Computed values

GdFeC2 (Amm2) / r²SCAN / DOS near E_F (about ±0.2 eV): 0.445 states/eV per atom / average v_F: 3.079 10⁵ m/s / spin polarization near the Fermi level: -39.92 % / largest on-site spin moment: 6.953 Bohr magnetons
Sn3NiPt2La3, (10-10) surface slab, with a thickness of about 13 Å, orientation given in the ordered crystal's own axes / SOGGA / DOS near E_F (about ±0.2 eV): 0.514 states/eV per atom
Sn2Ni4Sr, (101) surface slab, roughly 8 angstroms thick / rev-vdW-DF2 / DOS near E_F (about ±0.2 eV): 0.752 states/eV per atom
Ti3AgS6 (R-3) / r2SCAN+D3(BJ)-ATM / DOS near E_F (about ±0.2 eV): 0.422 states/eV per atom